densified amorphous SiO2, one H2O molecule, at one cell's bottleneck, in a ring of 10 Si and 10 O atoms, centred 1.91 Å from the nearest atom of the undisturbed glass, closest contact H to O 1.69 Å
functional: r²SCAN+rVV10
remark: not checked against measurements; the glass is a bond-switching model
permeation energy barrier ΔE<sub>perm</sub> (top of the easiest pathway through the glass, with the free gas as zero): 0.52 eV
diffusion barrier (highest point on the lowest-barrier path through the glass, relative to the lowest-energy site): 1.13 eV
ZPE correction to the permeation barrier: 0.12 eV

organosilicate glass (SiCOH) with CH2 as a quarter of its bridges (modelled as Si32C16O48H32), one H2 molecule, at one cell's bottleneck, in a ring of 9 Si, 3 C and 6 O atoms, centred 1.06 Å from the nearest atom of the undisturbed glass, closest contact H to H 1.94 Å
functional: r²SCAN on r²SCAN+rVV10 geometries
remark: not checked against measurements; the glass is a bond-switching model
permeation energy barrier ΔE<sub>perm</sub> (top of the easiest pathway through the glass, with the free gas as zero): 0.55 eV
diffusion barrier (highest point on the lowest-barrier path through the glass, relative to the lowest-energy site): 0.58 eV

organosilicate glass (SiCOH) with CH3/Si = 2/3 (Si<sub>27</sub>C<sub>18</sub>O<sub>45</sub>H<sub>54</sub> model), one HF molecule, one amorphous cell, at the diffusion path's bottleneck, nearest atom 1.93 Å from its center in the gas-free matrix, minimum penetrant–matrix distance H–H 2.10 Å
functional: PBE0-D3(BJ) on r²SCAN+rVV10 geometries
remark: not checked against measurements; the glass is a bond-switching model; the gas only turns or shifts at the saddle
permeation energy barrier ΔE<sub>perm</sub> (top of the easiest pathway through the glass, with the free gas as zero): -0.15 eV
diffusion barrier (highest point on the lowest-barrier path through the glass, relative to the lowest-energy site): 0.30 eV

hydrogenated amorphous carbon with 36 atomic percent hydrogen (simulated as C<sub>96</sub>H<sub>54</sub>), one Ar atom, at the bottleneck of one cell, 21-membered C ring, centered 1.32 Å from the nearest atom of the unperturbed glass, shortest contact Ar–H 2.17 Å
functional: r²SCAN+rVV10
remark: not checked against measurements; the glass is a bond-switching model
permeation energy barrier ΔE<sub>perm</sub> (top of the easiest pathway through the glass, with the free gas as zero): 1.72 eV
diffusion barrier (highest point on the lowest-barrier path through the glass, relative to the lowest-energy site): 2.05 eV
ZPE correction to the permeation barrier: 0.03 eV

Si<sub>4</sub>O<sub>5</sub>N<sub>2</sub> in the amorphous state, one NH3 molecule, at one supercell's bottleneck, with a closest H–O contact of 1.96 Å and its centre 2.31 Å from the nearest atom of the empty host
functional: r²SCAN+rVV10
remark: not checked against measurements; a learned potential made the glass; one of the path's saddles is unconfirmed, so the barrier may be too low
permeation energy barrier ΔE<sub>perm</sub> (top of the easiest pathway through the glass, with the free gas as zero): 0.27 eV
diffusion barrier (highest point on the lowest-barrier path through the glass, relative to the lowest-energy site): 1.48 eV
ZPE correction to the permeation barrier: 0.11 eV

hydrogenated amorphous silicon carbonitride (SiCN:H) with 39% H (modelled as Si36N22C28H54), one H2O molecule, at one cell's bottleneck, centred 1.94 Å from the nearest atom of the undisturbed glass, closest contact H to H 1.90 Å
functional: r²SCAN+rVV10
remark: not checked against measurements; the glass is a bond-switching model; for the intact gas, which may also react with the glass
permeation energy barrier ΔE<sub>perm</sub> (top of the easiest pathway through the glass, with the free gas as zero): -0.02 eV
diffusion barrier (highest point on the lowest-barrier path through the glass, relative to the lowest-energy site): 0.64 eV
ZPE correction to the permeation barrier: 0.08 eV

hydrogenated amorphous silicon carbide (SiC:H) with 42% H (modelled as Si40C44H60), one Kr atom, at one cell's bottleneck, centred 1.01 Å from the nearest atom of the undisturbed glass, closest contact Kr to H 2.29 Å
functional: PBE0-D3(BJ) on r²SCAN+rVV10 geometries
remark: not checked against measurements; the glass is a bond-switching model
permeation energy barrier ΔE<sub>perm</sub> (top of the easiest pathway through the glass, with the free gas as zero): 2.99 eV
diffusion barrier (highest point on the lowest-barrier path through the glass, relative to the lowest-energy site): 2.84 eV

borophosphosilicate glass with three B and two P to 14 Si (modelled as Si28B6P4O75), one HCl molecule, at one cell's bottleneck, in a ring of 5 Si, 1 B, 1 P and 7 O atoms, centred 2.17 Å from the nearest atom of the undisturbed glass, closest contact H to O 1.82 Å
functional: rev-vdW-DF2 on r²SCAN+rVV10 geometries
remark: not checked against measurements; the glass is a bond-switching model; for the intact gas, which may also react with the glass
permeation energy barrier ΔE<sub>perm</sub> (top of the easiest pathway through the glass, with the free gas as zero): 0.98 eV
diffusion barrier (highest point on the lowest-barrier path through the glass, relative to the lowest-energy site): 1.46 eV

amorphous organosilicate dielectric (SiCOH) averaging 0.33 methyl groups per silicon atom (simulated as Si<sub>30</sub>C<sub>10</sub>O<sub>55</sub>H<sub>30</sub>), one CO2 molecule, at one supercell's bottleneck, with a closest O–H contact of 2.35 Å and its centre 2.36 Å from the nearest atom of the empty host
functional: rev-vdW-DF2 on r²SCAN+rVV10 geometries
remark: not checked against measurements; the glass is a bond-switching model; one of the path's saddles is unconfirmed, so the barrier may be too low
permeation energy barrier ΔE<sub>perm</sub> (top of the easiest pathway through the glass, with the free gas as zero): 0.56 eV
diffusion barrier (highest point on the lowest-barrier path through the glass, relative to the lowest-energy site): 0.90 eV

amorphous SiOCN with 11% H (modelled as Si40O40N18C10H14), one Ar atom, at one cell's bottleneck, in a ring of 9 Si, 6 N and 3 O atoms, centred 1.59 Å from the nearest atom of the undisturbed glass, closest contact Ar to H 2.31 Å
functional: r²SCAN+rVV10
remark: not checked against measurements; the glass is a bond-switching model
permeation energy barrier ΔE<sub>perm</sub> (top of the easiest pathway through the glass, with the free gas as zero): 1.04 eV
diffusion barrier (highest point on the lowest-barrier path through the glass, relative to the lowest-energy site): 1.33 eV
ZPE correction to the permeation barrier: 0.02 eV

amorphous silicon oxycarbide with 9% C and no H (modelled as Si42C10O64), one Xe atom, at one cell's bottleneck, in a ring of 6 Si, 1 C and 5 O atoms, centred 1.78 Å from the nearest atom of the undisturbed glass, closest contact Xe to O 2.57 Å
functional: r²SCAN+rVV10
remark: not checked against measurements; the glass is a bond-switching model
permeation energy barrier ΔE<sub>perm</sub> (top of the easiest pathway through the glass, with the free gas as zero): 5.79 eV
diffusion barrier (highest point on the lowest-barrier path through the glass, relative to the lowest-energy site): 6.22 eV
ZPE correction to the permeation barrier: 0.02 eV

amorphous carbon-doped silicon oxide (SiCOH) with a methyl/Si molar ratio of unity (represented by Si<sub>22</sub>C<sub>22</sub>O<sub>33</sub>H<sub>66</sub>), one CO2 molecule, at one supercell's bottleneck, with a closest O–H contact of 2.48 Å and its centre 1.48 Å from the nearest atom of the empty host
functional: PBE0-D3(BJ) on r²SCAN+rVV10 geometries
remark: not checked against measurements; the glass is a bond-switching model
permeation energy barrier ΔE<sub>perm</sub> (top of the easiest pathway through the glass, with the free gas as zero): 0.16 eV
diffusion barrier (highest point on the lowest-barrier path through the glass, relative to the lowest-energy site): 0.47 eV

fluorosilicate glass (SiOF) with 7% F (modelled as Si36F8O68), one HF molecule, at one cell's bottleneck, in a ring of 8 Si and 8 O atoms, centred 2.23 Å from the nearest atom of the undisturbed glass, closest contact H to O 1.76 Å
functional: PBE0-D3(BJ) on r²SCAN+rVV10 geometries
remark: not checked against measurements; the glass is a bond-switching model
permeation energy barrier ΔE<sub>perm</sub> (top of the easiest pathway through the glass, with the free gas as zero): 0.00 eV
diffusion barrier (highest point on the lowest-barrier path through the glass, relative to the lowest-energy site): 0.36 eV